Computed values

With BEEF-vdW, we obtain for Ba substituting for K in FrKCl2 in R-3m (1 in 7) (remark: doubtful: it includes the strain energy of another functional's geometry) a substitution energy of 0.49 eV.
Calculations on a neutral Ta vacancy defect (site 1 of 2) in ZrTa4C5 in I4/mmm (50-atom simulation cell, with respect to the elemental phases) with DFT-PBEsol yield a defect formation enthalpy ΔH_f of 4.97 eV.
Calculations on SrMgAl4 in P6/mmm with DFT-r2SCAN yield a volume per atom of 22.4 Å³/atom.
Calculations on a neutral Li interstitial in Ga3AsSb2 in Pmm2 (24-atom cell, from the pure elements) with BEEF-vdW (remark: doubtful: it includes the strain energy of another functional's geometry) yield a defect formation enthalpy ΔH_f of 0.03 eV.
Calculations on a Mg2GeO4(110) slab in Pbam (8.9 Å thin film) with MS-PBEl yield an ionisation energy of 5.03 eV.
With DFT-PBEsol, we obtain for NiPt5Al2 in I4/mmm a heat of formation of -0.67 eV per atom.
Calculations on Ni6BSn2 in Fm-3m with r2SCAN+rVV10 yield a DOS within ~0.2 eV of E_F of 0.614 states/eV per atom.
Calculations on a neutral S vacancy defect (site 5 of 8) in MgCd4Zn3S8 in Pm (supercell size: 32 atoms) with DFT-HSE06 yield a calculated width of the largest electronic gap close to E_F of 2.255 eV and a calculated electronic gap between occupied and empty levels of 2.255 eV.
Calculations on a neutral Sc vacancy (16-fold site) in Sc3Cu7Zn2 in C2/m (36-atom cell, from the pure elements) with DFT-r2SCAN yield a defect formation enthalpy ΔH_f of 2.35 eV.
With MS1, we obtain for Zr on the Ba site (6-fold site) in gurimite (Ba3V2O8) (16.7% Zr doping) (remark: doubtful: the cells may differ in a second way, such as a distortion that only some of them made, so their differences needn't come from the stated change) a max. atomic spin moment m_s of 1.820 μB.
With rigid-ion Morse (force field), we obtain for Sc2GeO5 in I41/amd a G_Hill of 84.92 GPa, a Young's modulus (Voigt–Reuss–Hill average) of 219.3 GPa, an elastic stiffness constant C11 of 332.2 GPa, an elastic stiffness constant C12 of 122.1 GPa, an elastic stiffness constant C13 of 120.1 GPa and an elastic stiffness constant C33 of 220.5 GPa.
Calculations on a freestanding sheet of PbClI in P3m1 (3L) with r2SCAN+rVV10 (remark: doubtful) yield an ionisation energy of 6.66 eV.
Measurements on NiTa2O6 (P42/mnm) find a = 4.7, c = 9.1 Å (trirutile). Calculations on NiTa2O6 in P42/mnm with DFT-r2SCAN yield a unit-cell edge length a of 4.731 angstrom and a lattice parameter c of 9.101 angstrom.
Calculations on a LaCu2GaSn(100) slab in P4/nmm (10.9 Å thin film) with DFT-PBEsol (remark: doubtful: the cells may differ in a second way, such as a distortion that only some of them made, so their differences needn't come from the stated change) yield a specific surface energy of 1.31 J/m².
Calculations on Ga on the Al site (site 2 of 3) in TaIr4Al5 in P4/mmm (1 out of 20) with DFT-r2SCAN yield a unit-cell edge length a of 2.956 angstrom, a lattice parameter c of 16.06 angstrom, an avg. dopant–NN distance (13 neighbors) of 2.822 angstrom and a volume change per atom of 0.011 %.
With SevenNet-0 (machine-learned potential), we obtain for Au5Cu3Ni in Fmm2 an aggregate shear-wave velocity V_S of 1.104 km/s and a Debye temperature Θ_D from the average sound velocity of 150.7 K.